DFT results

crystal; space group; functional; remark; result; experimental value
rutile stannic oxide; No. 136; RPBE; -; highest phonon frequency as q → 0 including the nonanalytic term 687 cm⁻¹; -
cubic spinel zinc gallium oxide; -; RPBE; -; highest phonon frequency as q → 0 including the nonanalytic term 642 cm⁻¹; -
1T-vanadium(IV) selenide; -; BEEF-vdW; the same as without the splitting, since it is a metal in BEEF-vdW; highest phonon frequency as q → 0 including the nonanalytic term 305 cm⁻¹; -
rock-salt rubidium fluoride; -; revPBE; -; "highest phonon frequency as q → 0 including the nonanalytic term 236 cm⁻¹; LO phonon frequency at Γ 236 cm⁻¹"; zone-centre LO phonon 286 cm⁻¹ (NaCl structure, 80 K, inelastic neutron scattering)
GdK3F6; No. 14; PBEsol, harmonic, on the crystal relaxed again in that; -; highest phonon frequency as q → 0 including the nonanalytic term 453 cm⁻¹; -
hexagonal cadmium(II) selenide; -; PBE+D3; -; highest phonon frequency as q → 0 including the nonanalytic term 200 cm⁻¹; zone-centre LO phonon 218 cm⁻¹ (hexagonal, infrared lattice spectra)
zircon-type lutetium vanadate; -; LDA; -; highest phonon frequency as q → 0 including the nonanalytic term 977 cm⁻¹; -
magnetite (ferrosoferric oxide); -; r²SCAN; the same as without the splitting, since it is a metal in r²SCAN; highest phonon frequency as q → 0 including the nonanalytic term 661 cm⁻¹; -
1T-titanium(IV) selenide; -; BEEF-vdW; the same as without the splitting, since it is a metal in BEEF-vdW; highest phonon frequency as q → 0 including the nonanalytic term 281 cm⁻¹; -
strontium hexaferrite (SrFe12O19); -; PBE+U; -; highest phonon frequency as q → 0 including the nonanalytic term 676 cm⁻¹; -
hcp zinc metal; No. 194; r2SCAN0; the same as without the splitting, since it has no polar mode; highest phonon frequency as q → 0 including the nonanalytic term 131 cm⁻¹; -
zirconium silicon sulfide; No. 129; LDA; the same as without the splitting, since it is a metal in LDA; highest phonon frequency as q → 0 including the nonanalytic term 366 cm⁻¹; -
spinel CdCr2O4; Fd-3m; r²SCAN; with HSE06's ε∞; highest phonon frequency as q → 0 including the nonanalytic term 691 cm⁻¹; -
zinc-blende ZnS; F-43m; r²SCAN; -; "highest phonon frequency as q → 0 including the nonanalytic term 344 cm⁻¹; LO phonon frequency at Γ 344 cm⁻¹"; zone-centre LO phonon 352 cm⁻¹ (cubic, 300 K)
cubic cuprous nitride; -; PBE+D3; -; "highest phonon frequency as q → 0 including the nonanalytic term 677 cm⁻¹; LO phonon frequency at Γ 677 cm⁻¹"; -
NaCl-type strontium monoselenide; -; RPBE; -; "highest phonon frequency as q → 0 including the nonanalytic term 188 cm⁻¹; LO phonon frequency at Γ 188 cm⁻¹"; zone-centre LO phonon 201 cm⁻¹